reaction CHClBr(g) + e⁻ → CHBr⁻(g) + Cl(g) / PBE0-D3(BJ)//ωB97X-D3(BJ) (remark: not checked against measurements) / thermodynamic threshold energy at 0 K 2.35 eV